First-principles data

compound  space group  system  method  remark  result
an extra O atom in amorphous Ta36Si14N50  -  mean over cells, without zero-point energy  r2SCAN  not checked against measurements; the glass itself settled at a site, which makes this unsure; a cell of the glass isn't fully settled; a learned potential made the glass  incorporation energy per atom at the most stable site (triplet O2 gas reference) -4.20 eV
aqueous [B(OH)2(OOH)-OH]⁻  -  before any attack on the bond shown by the dash  B3LYP-D4/C-PCM  -  B–O distance to the leaving group 1.461 Å
the gas-phase protolysis Ru(C2H5)Cp(CO)2 + HCl → Ru(C2H5)Cl(CO)2 + CpH  -  -  transition-state theory with Eckart tunneling on r²SCAN-D4//ωB97X-D3(BJ) (ωB97X-V for some structures)  the same calculation in ωB97M-V missed its lab check on rates; part of the path wasn't followed, so the barrier may be higher; a lower saddle may exist  common logarithm of the high-pressure limiting rate coefficient in cm³ molecule⁻¹ s⁻¹ at 100 °C -27.9; common logarithm of the high-pressure limiting rate coefficient in cm³ molecule⁻¹ s⁻¹ at 200 °C -24.7; common logarithm of the high-pressure limiting rate coefficient in cm³ molecule⁻¹ s⁻¹ at 300 °C -22.6; common logarithm of the high-pressure limiting rate coefficient in cm³ molecule⁻¹ s⁻¹ at 400 °C -21.1
adsorbate-free Cu(100) surface  -  ordered monolayer of the alkyne C14H26 (R-C≡CH → RCC* + ½ H2, R = dodecyl), 5.26 × 10¹⁴ molecules/cm², 2 per cell  rev-vdW-DF2  this kind of calculation missed its lab check; such tilts were far too large  average tail tilt angle from the surface normal 21 deg
electron-attachment-induced fragmentation of vapor-phase MoOS2 into MoOS⁻ and neutral S  -  -  PBE0-D3(BJ)//ωB97X-D3(BJ)  not checked against measurements  thermodynamic threshold (T = 0 K) 1.74 eV
NH3 adsorbed on Ni/Si-terminated NiSi(010) (axes b < a < c)  -  -  r²SCAN+rVV10//rev-vdW-DF2  the same calculation in rev-vdW-DF2 missed its lab check on binding energies  harmonic Gibbs free energy of adsorption at 10 Pa and 200 °C -0.12 eV; harmonic Gibbs free energy of adsorption at 10 Pa and 300 °C 0.11 eV; harmonic Gibbs free energy of adsorption at 10 Pa and 400 °C 0.34 eV
Ga2O3 with an amorphous structure  -  O vacancy holding one H (charge 0; as H on metal; the missing O was bonded to 3 Ga; nearest metals Ga at 1.2 Å, Ga at 1.8 Å, Ga at 2.5 Å, Ga at 3.1 Å and Ga at 3.2 Å)  HSE06 on r²SCAN geometries  not checked against measurements; a learned potential made the glass; this form is never the stable one in HSE06  root-mean-square width of the entire electron spin resonance spectrum arising from indium, gallium and hydrogen hyperfine interactions 94.7 mT; standard deviation of the full EPR spectrum due to In, Ga and H hyperfine splittings excluding the largest-contributing nucleus 16.8 mT; PR_spin (fraction of cell, ≈180 atoms) 0.032
Pt2Si  I4/mmm, #139  randomly distributed Si vacancies, c = 6.1/100 per lattice site, or 18% relative to Si sites only  r²SCAN on PBEsol geometries  even the perfect host changes shape in PBEsol, so it may not keep this structure  approximate relative contribution of silicon to the PDOS at E_F 5 %; approximate relative contribution of platinum to the PDOS at E_F 95 %
defect complex of an oxygen vacancy and an added nitrogen atom near the a-Al2O3/a-InGa3Zn2O8 heterointerface  -  0.3 Å from interface 1 on the amorphous InGa3Zn2O8 side  r2SCAN  one site in one model; includes a wider rearrangement of the stack; a lower structure may be missing; a nearby site is lower; a lower state of another sort isn't counted; not checked against measurements  reaction energy for defect passivation using N2 molecules as source or sink of atoms, Fermi level at the middle of the amorphous InGa3Zn2O8 band gap (exothermic negative) 2.12 eV; passivation reaction energy with NH3 as source and 3/2 H2 as by-product, E_F at mid-gap of amorphous InGa3Zn2O8 (negative if exothermic) 3.11 eV
a free-standing (111) film of 3 cation layers cut from non-polar orthorhombic (Pbcn) ZrO2  -  indexed on a 5.0 × 5.6 × 5.2 Å cell, bare  LDA on r²SCAN+rVV10 geometries  not checked against measurements; the Pbcn crystal isn't quite a minimum; the film left that phase as it relaxed, and what it became depends on the search  surface excess energy per unit area relative to the parent crystal, averaged over both sides 1.192 J m-2; energy above the bulk monoclinic (P21/c) polymorph 795.8 meV per cation; absolute value of the vacuum-level discontinuity across the film 0.00 eV
initially bare cubic TaN(100), after adsorbing 20.8 Cl per nm²  -  0.77 nm² cell  RPBE//r²SCAN+rVV10  a rebuilt layer, which a real surface needn't reach; r2SCAN+rVV10's magnetism here may be an artefact; the slab may be too thin; the starting surface has a lower form  vacuum level relative to the Fermi level 5.66 eV; ΔΦ relative to the unmodified surface 2.72 eV
bond-breaking step that turns adsorbed SiHF into adsorbed SiF plus hydrogen adatom on Si/Ti-terminated Ti5Si3(0001)  -  -  rev-vdW-DF2  this method missed its lab check; the program warned about an electronic state; the barrier may be too low, as DFT didn't follow the whole path  reaction barrier measured from the adsorbed reactant 0.72 eV
Al–S pair (neutral atoms, isolated)  -  lowest state found, E_int/V_nn, with V_nn the nuclear repulsion energy  scalar-relativistic r²SCAN  not checked against measurements  screening function φ(0.9 Å) 0.0246; screening function φ(1 Å) 0.0186; screening function φ(1.1 Å) 0.0138; screening function φ(1.2 Å) 0.00977; screening function φ(1.3 Å) 0.00632; screening function φ(1.4 Å) 0.00352
fluorinated α-Al2O3(0001), with 15.3 bridging F per nm², after replacing 0.7 O per nm² by 2 F each  -  reaction O(surface) + 2 HF(g) → 2 F(surface) + H2O(g), 1.37 nm² cell  r²SCAN+rVV10  not checked against measurements; a rebuilt layer, which a real surface needn't reach  mean energy change of the reaction on going from zero to this coverage -0.13 eV
the reaction CH3C(CH)CH2* + O* → CH2C(CH)CH2* + OH* on Ru(10-15)  -  -  harmonic transition-state theory on RPBE//rev-vdW-DF2  -  lg(k_f/s⁻¹) at 200 °C, site-normalised, unit coverages -5.6; lg(k_f/s⁻¹) at 300 °C, site-normalised, unit coverages -2.5; lg(k_f/s⁻¹) at 400 °C, site-normalised, unit coverages -0.3; log10 of the site-normalized backward rate constant in s⁻¹ at unit coverages, 300 °C -2.9
Pca2₁ Hf0.5Zr0.5O2 with 3.12% Sr on cation sites, compensated by vacancies on 1.56% of O sites  -  0 GPa, one Zr16Hf15SrO63 quasirandom supercell, lowest of the unconstrained ferroelectric switching paths found, 32 formula units  HSE06 on r²SCAN+rVV10 geometries  -  calculated band gap E_g (at the transition state) 5.67 eV
gaseous Fe(CO)2(NO)  -  name: dicarbonyl(nitrosyl)iron  binary-encounter-Bethe (BEB) theory on Hartree-Fock orbitals with an ωB97M-V threshold  not checked against measurements; its ionization threshold is unsure; Hartree-Fock's electronic state may differ from DFT's; spin-contaminated  Maxwell-averaged electron ionisation rate coefficient ⟨σv⟩ at T_e = 2 eV 3e-16 m³/s; Maxwell-averaged electron ionisation rate coefficient ⟨σv⟩ at T_e = 3 eV 1.8e-15 m³/s; Maxwell-averaged electron ionisation rate coefficient ⟨σv⟩ at T_e = 5 eV 1e-14 m³/s; Maxwell-averaged electron ionisation rate coefficient ⟨σv⟩ at T_e = 10 eV 5.6e-14 m³/s
As_Si in PtSi(011) (Si termination, depth 5.1 Å)  -  axis convention b < a < c  BEEF-vdW on rescaled rev-vdW-DF2 geometries  the same calculation in rev-vdW-DF2 missed its lab check on pure metals  formation energy of substitutional As at the Si site relative to AsH3(g) − 3/2 H2(g) and Si(s) 0.39 eV
amorphous In-Ga-Zn-O (In:Ga:Zn = 5:1:6)  -  O atom (neighbours Zn at 1.96 Å (which has 3 O), Zn at 1.97 Å (4 O), In at 2.11 Å (5 O), In at 2.16 Å (5 O); 2.71 Å from the defect) at an O vacancy (charge 0; the missing O was bonded to 2 In and 2 Zn; nearest metals Zn at 1.7 Å, In at 1.8 Å, In at 2.0 Å, Zn at 2.4 Å and Zn at 3.1 Å), spectrum broadened by 1 eV, photon energies calibrated using the experimental ZnO peak  r²SCAN with half a core hole  such values missed their lab check; a learned potential made the glass  O K-edge absorption onset at a cross section of 0.25 Mb 532.07 eV; O K-edge absorption centroid position in the 528–548 eV window 538.47 eV; O K-edge XAS peak position (1st of 5 peaks) 533.9 eV; O K-edge absorption peak energy (2nd of 5 peaks) 536.2 eV; position of the 3rd of 5 oxygen K-edge X-ray absorption peaks 538.1 eV; O K-edge XANES peak energy (peak 4 of 5) 541.0 eV
α-cristobalite SiO2(101) surface with a single-silanol density of 4.9 nm⁻²  -  reaction O-H* + Si(nPr)Cl3 → O-Si(nPr)Cl2* + HCl (first ligand exchange), surface cell area 1.63 nm²  rev-vdW-DF2//r²SCAN+rVV10  r2SCAN+rVV10 missed its lab check on barriers; a higher saddle may lie on the way  E_a (relative to the adsorbed state) 0.82 eV; relative energy of the transition state (zero = separated reactants) 0.28 eV; reverse barrier height with respect to the products in their adsorbed state 1.16 eV; maximum uphill energy along the full pathway through desorption, from any state to any later one 0.82 eV
amorphous In-Ga-Zn-O (In:Ga:Zn = 1:3:2)  -  O atom (bonded to 2 Ga and 2 Zn; 2.77 Å from the defect) at an O vacancy holding one H (charge +1; as H on metal; the missing O was bonded to 1 In, 1 Ga and 1 Zn; nearest metals Zn at 1.7 Å, Ga at 2.0 Å, In at 2.6 Å, Ga at 3.1 Å and Ga at 3.2 Å)  r2SCAN  not checked against measurements; a learned potential made the glass; without the cell's charged background, about 0.2 eV higher per unit of positive charge; with the core hole its sign may differ  O 1s BE shift (initial state only) vs. mean O BE of the defect-free film 0.59 eV; O 1s BE shift (initial state only, same atom, defective minus pristine) -0.01 eV
W(110) (clean surface)  -  reaction [CH3O3S]* + HfCp(NMe2)3 → NMe2* + [CH3O3S]Hf(C5H5)(NMe2)2* (HfCp(NMe2)3 = (cyclopentadienyl)tris(dimethylamido)hafnium) at a full inhibitor layer of methanesulfonic acid (bound by MeSO3H → CH3SO3* + ½ H2; 6.1 per nm²), less one molecule per cell,, 1.48 nm² surface unit cell  rev-vdW-DF2//r²SCAN+rVV10  not checked against measurements; a lower path may exist; from a constrained structure, not a true saddle  ΔE_TS (vs. separated reactants) 5.22 eV; activation energy E_a referenced to the adsorbed state 5.93 eV
anatase TiO2  -  (001) film at -1% biaxial strain, space group I41/amd, the ideal anatase cell's axes a ≤ b  LDA  the same calculation in PBEsol on the r2SCAN+rVV10 structure missed its lab check  optical dielectric constant along the a axis 6.87; ε_∞ (E ∥ b) 6.87; high-frequency dielectric constant along c 6.21
a parallel bilayer of WS2 midway between AbA BcB and AbA CaC stacking  -  sites lettered from the bottom, anions in capitals  HSE06-D3(BJ) on r²SCAN+rVV10 geometries  not checked against measurements; sensitive to the layer spacing, which this method didn't relax  ΔE relative to AbA BcB stacking 25.41 meV per unit cell
gas-phase reaction Ge(OH)2 → Ge(OH) + OH  -  -  PBE0-D3(BJ)  -  initial-state Ge-O bond length for the ligand that is lost 1.797 Å; total bond order to the leaving ligand (Wiberg-Mayer analysis) 0.92; relaxed force constant (1/compliance constant) of the scissile bond 340 N/m; Bader fragment charge of the leaving ligand before dissociation -0.65 e; unrelaxed electronic dissociation energy 445 kJ/mol
O diffusion along the Σ13 (431)[-111] symmetric tilt grain boundary in bcc Mo  -  -  PBEsol  the same calculation in r2SCAN missed its lab check  relative energy of substitutional O, referenced to the most stable O state there 0.59 eV; relative energy of interstitial O, referenced to the most stable O state there 0.00 eV
amorphous InGaZnO4 (cooled at 270 K/ps)  -  Zn atom (neighbours O at 1.96, 2.02, 2.08 and 2.10 Å; H at 1.97 Å; nearest metal Ga at 3.26 Å; 1.97 Å from the defect) at interstitial H (charge 0; as H on metal; nearest metals Zn at 1.8 Å, Zn at 2.0 Å, In at 2.3 Å, Ga at 2.7 Å and Ga at 3.1 Å)  HSE06 on r²SCAN geometries  a learned potential made the glass; the isotropic part lacks core polarization; this form is never the stable one in HSE06  ⁶⁷Zn isotropic hf coupling -13.8 MHz; smallest-magnitude principal component of the zinc-67 hyperfine interaction -6.9 MHz; intermediate-magnitude principal value of the ⁶⁷Zn hyperfine tensor -15.6 MHz; zinc-67 principal hyperfine parameter A of largest magnitude -19.0 MHz
amorphous HfO2 with 6.7 OH per nm²  -  reaction O-[C3H9Si]* + Ru(EtCp)2 → O-Ru(EtCp)* + [C3H9Si]EtCp (Ru(EtCp)2 = bis(ethylcyclopentadienyl)ruthenium) at a full inhibitor layer of (dimethylamino)trimethylsilane (bound by SiMe3(NMe2) + H* → SiC3H9* + C2H7N; 2.5 per nm²), less one molecule per cell,, 1.19 nm² cell  optB88-vdW//r²SCAN+rVV10  not checked against measurements; a higher saddle may lie on the way; an unconfirmed saddle; one patch of a glass that a learned potential made  ΔE_TS (vs. separated reactants) 2.91 eV; activation energy E_a referenced to the adsorbed state 4.22 eV
4H-SiC (P63mc) with a substitutional Sn concentration of 3.0×10²¹/cm³ (6.25% of C lattice sites)  -  periodic array of neutral dopants, site beside 4 Si (hexagonal), at the undoped r2SCAN lattice, site symmetry 3m  r2SCAN  not checked against measurements; another form is close in energy, and other methods may prefer it  mean NN distance d_NN of Sn 2.344 Å; length of the shortest bond to tin 2.296 Å; longest bond distance from Sn to its first coordination shell 2.360 Å; distance of Sn from the ideal lattice position 0.03 Å; avg. NN bond length of the replaced host atom (undoped) 1.886 Å; mean stress-free linear lattice strain 2.273 %
Mo3Al  Pm-3n, #223  point defect Mo(Al)  PBEsol + dilute-defect thermodynamics with r²SCAN vibrations  not checked against measurements  log10 of the equilibrium defect site fraction (per lattice site) at 400 °C, on-stoichiometry -9.2; log10 of the equilibrium defect concentration per lattice site at 400 °C with 0.2 at.% excess Al -15.8; log10 of the equilibrium defect concentration per lattice site at 400 °C with 0.2 at.% excess Mo -2.7
gaseous W(CO)5⁻  -  doublet, anion of: pentacarbonyltungsten  ωB97X-D3(BJ)  -  shortest W–C bond length (central atom to ligand) 1.946 Å; longest W–C distance from the central atom to a ligand 2.038 Å; min ∠C-W-C 90 deg; maximum C-W-C angle 171 deg
2H-MoSe2  -  point defect Ge(Mo)  G0W0 from r²SCAN + r²SCAN+rVV10 relaxation energies  not converged with the cell's size; not checked against measurements  (−1/−2) double acceptor level above the valence band 0.93 eV